Computed values

| Compound | Symmetry | Theory | Remark | Result |
|---|---|---|---|---|
| C18H16O2 | No. 14 | r2SCAN+rVV10 | - | electrons per atom (filled shells, C 2p) 2.8; band centre from the valence band top (filled shells, C 2p) -5.03 eV; electrons per atom (filled shells, H 1s) 0.7; band centre from the valence band top (filled shells, H 1s) -5.67 eV; electrons per atom (filled shells, O 2p) 4.6; band centre from the valence band top (filled shells, O 2p) -4.03 eV |
| SmPd2Ga | No. 62 | r2SCAN meta-GGA | - | formation energy -0.92 eV per atom |
| CrB-type HfPt | - | r2SCAN meta-GGA | metallic, and in good metals electrons carry most of the heat | electronic thermal conductivity by Wiedemann Franz at 300 K 38 W/(m K); bulk over shear modulus 3.04; longitudinal sound speed 4.06 km/s; transverse sound speed 1.94 km/s; mean sound speed 2.18 km/s; Debye temperature 245 K; minimum lattice thermal conductivity 0.63 W/(m K) |
| KHfO(AsO4) | No. 15 | r2SCAN meta-GGA | - | quadrupole coupling size (Hf) 4681 MHz; highest NQR line (Hf) 982 MHz; field gradient Vzz (As) -1.52 ×10²¹ V/m²; field gradient's asymmetry (As) 0.39; quadrupole coupling size (As) 11.4 MHz; highest NQR line (As) 5.84 MHz |
| LiMgPaS4 | Imma | r2SCAN meta-GGA | - | mean electron effective mass 6.50 electron masses |
| Cu3AuAl2 | No. 12 | r2SCAN meta-GGA | - | unscreened plasma energy of free electrons 6.44 eV; least unscreened plasma energy over polarisations 5.68 eV; lowest plasmon 16.47 eV; plasmonic quality −ε1/ε2 at 633 nm 0.61; sunlight absorbed by an opaque piece 29 %; daylight through a 10 nm film 24 % |
| Zr3NiS | No. 62 | r2SCAN meta-GGA | - | field gradient Vzz (Ni) -6.07 ×10²¹ V/m²; field gradient's asymmetry (Ni) 0.48; quadrupole coupling size (Ni) 23.8 MHz; highest NQR line (Ni) 12.3 MHz; field gradient Vzz (S) -2.07 ×10²¹ V/m²; field gradient's asymmetry (S) 0.90 |
| Eu6NbO12 | R-3 | HSE06 hybrid DFT | - | theoretical band gap 0.00 eV |